Relaxed structures from a DFT study of the reaction Ni(CH2CHCH2)2* → Ni(CH2CHCH2)* + CH2CHCH2* on Ni-terminated δ-Ni2Si(100) (axes b < a < c) precovered with 5.7 Cl per nm²

They can include metastable forms and reference structures, such as a clean host or a free molecule. Learned potentials proposed many of the starting structures, and made any amorphous part.

A slab (Cl6Ni48Si24), relaxed in rev-vdW-DF2 with the first 32 atoms held:
78
Lattice="10.2355 0 0 -0.551 10.2207 0 0 0 25" pbc="T T F"
Ni 0.311 1.679 6
Ni 7.85 4.234 6
Ni 5.154 6.789 6
Ni 2.457 9.344 6
Ni 4.737 0.949 6.646
Ni 2.041 3.504 6.646
Ni 9.58 6.059 6.646
Ni 6.883 8.614 6.646
Si 9.008 0.055 6.872
Si 6.311 2.61 6.872
Si 3.615 5.165 6.872
Si 0.918 7.72 6.872
Si 2.542 1.332 7.232
Si -0.155 3.887 7.232
Si 7.384 6.443 7.232
Si 4.687 8.998 7.232
Ni 8.507 2.226 7.459
Ni 5.81 4.782 7.459
Ni 3.114 7.337 7.459
Ni 0.417 9.892 7.459
Ni 6.777 0.401 8.104
Ni 4.081 2.956 8.104
Ni 1.384 5.511 8.104
Ni 8.923 8.067 8.104
Ni 0.762 2.154 8.508
Ni 8.3 4.709 8.508
Ni 5.604 7.264 8.508
Ni 2.907 9.819 8.508
Ni 9.268 0.329 9.154
Ni 6.571 2.884 9.154
Ni 3.874 5.439 9.154
Ni 1.178 7.994 9.154
Si 4.991 1.207 9.301
Si 2.291 3.767 9.289
Si 9.826 6.327 9.29
Si 7.131 8.88 9.3
Si 8.745 2.486 9.764
Si 6.058 5.043 9.76
Si 3.36 7.587 9.774
Si 0.666 10.152 9.763
Ni 2.784 1.591 9.895
Ni 0.084 4.146 9.902
Ni 7.633 6.703 9.907
Ni 4.926 9.244 9.922
Ni 7.183 0.82 10.52
Ni 4.538 3.392 10.538
Ni 1.8 5.971 10.562
Ni 9.35 8.567 10.591
Ni 0.365 1.677 11.06
Ni 7.85 4.315 11.09
Ni 5.179 6.792 11.094
Ni 2.454 9.341 11.066
Ni 4.697 0.893 11.536
Ni 1.991 3.501 11.527
Ni 9.564 6.061 11.531
Ni 6.884 8.567 11.538
Si 3.569 5.106 11.897
Si 0.874 7.698 11.93
Si 8.968 0.016 12.023
Si 6.252 2.534 12.001
Ni 8.473 2.203 12.148
Si 2.527 1.335 12.217
Si -0.202 3.871 12.255
Si 7.351 6.402 12.274
Si 4.647 8.922 12.263
Ni 5.755 4.725 12.426
Ni 3.072 7.283 12.403
Ni 0.422 9.891 12.493
Ni 6.781 0.392 12.875
Ni 4.042 2.934 12.932
Ni 1.393 5.52 13.021
Ni 8.969 8.093 13.045
Cl 0.134 4.194 14.429
Cl 7.73 6.786 14.439
Cl 5.156 9.445 14.435
Cl 5.106 4.045 14.531
Cl 2.586 6.77 14.529
Cl -0.086 9.344 14.595
